Formula	Space group	Case	Theory	Result
Co3Ni4	I4/mmm	-	DFT (r2SCAN)	crystal density 9.22 g/cm^3; formation energy with respect to competing phases 19 meV/atom; energy of cohesion 4.69 eV atom⁻¹; density of states at the Fermi energy 0.88 per eV per atom
KLiSbH	P4/nmm	-	hybrid DFT (HSE06)	calculated energy band gap 1.51 eV
BaSc₃Os₂Ge	P4/nmm	-	DFT (r2SCAN)	magnetic moment per atom 0.00 μ_B/atom
LiZr₂Ta₂C₃O₂	P3m1	-	DFT (r2SCAN)	atomic volume 11.7 Å^3/atom
Na₂HSiTe₃O₁₂F	Cm	-	HSEsol	E_form -1.53 eV atom⁻¹
Cs₄Zr₁₅C₁₂O₆ (0001) surface	P3̄	-	r²SCAN+rVV10	WF 1.91 eV
Ag8In3O6	P-3	-	DFT (r2SCAN)	magnetic moment per atom 0.00 μ_B/atom
FeNi₂	Immm	-	DFT (r2SCAN)	E_form -0.09 eV atom⁻¹
Cu₂MgAl₃PS₅	R3m	-	DFT (r2SCAN)	crystal density 3.13 g/cm^3; formation energy with respect to competing phases 130 meV/atom; energy of cohesion 4.13 eV atom⁻¹; density of states at the Fermi energy 0.12 per eV per atom
Cd9In14GeS32	R3m	-	DFT (r2SCAN)	E_form -0.77 eV atom⁻¹
CsMg₆Ti₁₁Cd₃ZnB₃₀	Cm	-	DFT (r2SCAN)	magnetic moment per atom 0.00 μ_B/atom
KZr₃C₂S₂	R3̄m	-	DFT (r2SCAN)	atomic volume 17.1 Å^3/atom
GdCu₃₁O₄₈	R3	-	r²SCAN+U	atomic volume 9.6 Å^3/atom
Sc₂Si₂O₇	P4₃2₁2	Fᵢ defect	the study of a defect (r²SCAN, against HSE06's band edges)	defect formation energy E_f (EF at midgap, most favorable chemical potentials) 2.11 eV; F_i formation energy (EF at midgap, elemental F reference) -0.95 eV
Na₄Si₃B₃O₁₂I	P4̄3n	-	r²SCAN+rVV10	rigidity modulus 52 GPa; E 133 GPa
Al₁₉VTe₁₀S₂₀	P1	-	r²SCAN+rVV10	crystal density 3.26 g/cm^3; formation energy with respect to competing phases 26 meV/atom; energy of cohesion 4.25 eV atom⁻¹